Computed values

Formula; Space group; Functional; Remark; Result
orthorhombic CePN3; Cmcm, No. 63; r2SCAN shifted to the HSE06 gap; -; "refractive index for 589 nm light polarised parallel to the a-axis 2.78; refractive index nb at 589 nm 2.84; refractive index at 589 nm for light polarized along c 2.93"
monoclinic Pr4Mg7Ge6; C2/m, No. 12; r²SCAN; 4f levels left out; calculated bandgap 0.00 eV
Ce5Zr2O12; C2/m; r2SCAN+U; -; "NN Zr–O separation 2.06 Å; NN Ce–O separation 2.38 Å"
Ra2CuO2Br; R-3m; HSE06; -; "calculated Eg^dir 3.70 eV; calculated fundamental gap including spin–orbit effects 3.47 eV; calculated Eg^dir (with SOC) 3.67 eV"